Y2InB2 [P-6m2, No. 187] | DFT-r2SCAN | density: 5.78 g/cm³ | energy above competing phases: 127 meV/atom | cohesive energy: 5.12 eV/atom | states at Fermi level: 0.65 per eV per atom
HfSnO4 [P2/c, No. 13], temperature: 300, grain: 20 | DFT-r2SCAN | lattice thermal conductivity along c at 300 K by the Boltzmann equation in r2SCAN: 18.86 W/(m K)
TiTa4N6 [P6322], (20-23) surface | DFT-r2SCAN | surface energy: 2.50 J/m2
NbWTc2 [Fm-3m], spin-orbit: if heavy | Eliashberg theory (on r²SCAN's linear response, with PBEsol's spin-orbit correction) | superconducting temperature by isotropic Eliashberg theory: 7.5 K | superconducting temperature by anisotropic Eliashberg theory in r2SCAN, with any correction for spin-orbit coupling: 8.0 K | electron-phonon coupling λ: 0.78 | logarithmic mean energy of the phonons that couple in r2SCAN, with any correction for spin-orbit coupling: 19.0 meV | Sommerfeld coefficient γ in r2SCAN, with any correction for spin-orbit coupling: 11.15 mJ/(mol K²) | London penetration depth without defects in r2SCAN, with any correction for spin-orbit coupling: 44 nm